crystal; symmetry; method; result; observed
potassium tetrahydridozincate (K₂ZnH₄); Pnma; DFT-r2SCAN; formation enthalpy -0.33 eV atom⁻¹; -
Sc₆Co₂Ge; Immm; PBEsol+DMFT at 600 K with a fixed double counting, paramagnetic; "paramagnetic DMFT band gap 0.0 eV; effective mass enhancement from dynamical mean-field theory 1.00; Sommerfeld coefficient γ per formula unit from DMFT 10.9 mJ/(mol K²); largest DMFT instantaneous local moment m_inst along the spin quantisation axis 1.40 μB; maximum persistent local moment μ_loc (one Cartesian component, paramagnetic DMFT) 0.10 μB"; -
nickel sulphate (NiSO₄); Cmcm; DFT-HSE06; magnetic moment 0.00 μB/atom; -
Co₂MnSi(001) surface; Imm2; DFT-r2SCAN; E_surf 2.05 J m⁻²; -
YAl₃N₄(111̄) surface; Cm; DFT-r2SCAN; E_surf 1.44 J m⁻²; -
C15 ZrFe₂; -; DFT-r2SCAN; "maximum local magnetic moment 2.51 μB; magnetisation μ_0M 0.93 T; spin polarization ratio at the Fermi energy (absolute value) 11 %; energy gain of the FM state over the most stable alternative spin configuration 150.8 meV per magnetic atom"; ordered moment 1.56 μB (MgCu2 type, for Fe), saturation moment per atom 1.07 μB (C15, 4.2 K)
NaNbS₆; Cc; GLLB-SC; calculated ΔE_g (smallest vertical gap minus band gap, GLLB-SC) 0.09 eV; -
Ba₃Sc₂O₅Te; P4/mmm; DFT-r2SCAN; B_0 81 GPa; -